DFT results

Within optPBE-vdW, Na2In2SeTe3 (C2) is found to have a min. optical phonon freq. at Γ (imag. as negative) of 31.86 1/cm.
Within PBEsol, La2PtCu (Amm2) is found to have a min. optical phonon freq. at Γ (imag. as negative) of 68.46 1/cm.
Rh2CuAl (P4/mmm) was studied in SevenNet-l3i5 (machine-learned potential), where its min. optical phonon freq. at Γ (imag. as negative) equals 113.1 1/cm.
Within HSE06, IrPdO4 (Cmmm) (under biaxial strain of +1.5% in the (001) plane) is found to have a min. optical phonon freq. at Γ (imag. as negative) of 69.36 1/cm.
titanium monosilicide (TiSi) (P4/mmm) was studied in GAM, where its min. optical phonon freq. at Γ (imag. as negative) equals 314.9 1/cm.
Within SevenNet-l3i5 (machine-learned potential), Y2ZrNiCu2Al3 (Amm2) is found to have a min. optical phonon freq. at Γ (imag. as negative) of 101.0 1/cm.
Within PBEsol, Sr2PdGa3 (Pmm2) (remark: doubtful: it relaxed to a cell whose proportions differ from the given one's by over 8%) is found to have a min. optical phonon freq. at Γ (imag. as negative) of 77.79 1/cm, an electron-phonon coupling constant λ of 0.606 and a mean free path of electrons at 300 K of 4.662 nm.
Within SevenNet-l3i5 (machine-learned potential), Sc2NS (R-3m) is found to have a min. optical phonon freq. at Γ (imag. as negative) of 179.8 1/cm.
Within PBEsol, KAuC2 (P42/mmc) (+2.4% biaxial strain in the (001) plane, other dimensions held) is found to have a min. optical phonon freq. at Γ (imag. as negative) of 20.45 1/cm, an average electronic part of the relative permittivity of 4.000, an isotropically averaged refractive index n(λ → ∞) of 2.000 and a birefringence Δn (n_e − n_o) of -0.322.
Within PBEsol, NbFe5 (F-43m) (at p = 6 GPa) is found to have a min. optical phonon freq. at Γ (imag. as negative) of 163.5 1/cm.
PdCu4Sb (F-43m) was studied in r2SCAN, where its min. optical phonon freq. at Γ (imag. as negative) equals 44.05 1/cm.
CaLuSe2 (R-3m) was studied in PBEsol, where its min. optical phonon freq. at Γ (imag. as negative) equals 130.2 1/cm, its basal-plane ρ_e-ph at 300 K equals 20.36 μΩ-cm, its phonon-limited resistivity along the c axis at 300 K equals 28.00 μΩ-cm, its electron-phonon coupling constant λ equals 0.338 and its mean free path of electrons at 300 K equals 7.889 nm.
GeSeS (P2/m) was studied in r2SCAN+D3(BJ), where its min. optical phonon freq. at Γ (imag. as negative) equals 95.69 1/cm.
Within r2SCAN, Cu2B2S3Se (C2) (under biaxial strain of +2% in the (001) plane, other dimensions fixed) is found to have a min. optical phonon freq. at Γ (imag. as negative) of 89.93 1/cm, an average electronic part of the relative permittivity of 8.009 and an isotropically averaged refractive index n(λ → ∞) of 2.830.
chalcopyrite zinc tin nitride (at p = 7.5 GPa) was studied in PBEsol, where its min. optical phonon freq. at Γ (imag. as negative) equals 133.8 1/cm.
WSi5C6 (P3m1) was studied in PBEsol, where its min. optical phonon freq. at Γ (imag. as negative) equals 73.66 1/cm.